Calculated properties

ZnAl2GeN4 in Pmn2_1 by r2SCAN meta-GGA → ΔH_f -0.98 eV per atom
zinc tantalum nitride (ZnTa2N4) in Fd-3m by r2SCAN meta-GGA → ΔH_f -0.99 eV per atom
technetium iron silicide (Tc2FeSi) in Fm-3m by r2SCAN meta-GGA → ΔH_f -0.33 eV per atom
Li2ZrTeO6 in R3 by r2SCAN meta-GGA → ΔH_f -2.32 eV per atom